Computed values

Within HSE06 with spin–orbit coupling, holes in Sr3InP3 (Pnma) is found to have a Seebeck coefficient (1e+18 cm⁻³ doping, 600 K) of 578 μV K⁻¹, a Seebeck coefficient (1e+19 cm⁻³ doping, 600 K) of 382 μV K⁻¹, a Seebeck coefficient (1e+20 cm⁻³ doping, 600 K) of 202 μV K⁻¹ and a Seebeck coefficient (1e+21 cm⁻³ doping, 600 K) of 87 μV K⁻¹.
Nb2C (niobium carbide) (P-3m1) was studied in r2SCAN, where its αa (300 K) equals 5.2 ×10⁻⁶ K⁻¹, its coefficient of linear thermal expansion (CLTE) parallel to b at 300 K equals 5.2 ×10⁻⁶ K⁻¹ and its lattice thermal expansion coefficient (1/c)(dc/dT) at 300 K equals 3.5 ×10⁻⁶ K⁻¹. As measured, Nb2C (phase not stated) has a linear thermal expansion coefficient of 7 10⁻⁶/K (285 to 463 K) and a linear thermal expansion coefficient of 8.7 10⁻⁶/K (along c).